DFT results

[r²SCAN] Sr2BC2N2(CN) [P21/m]: density = 3.00 g/cc, atomisation energy per atom = 5.63 eV/atom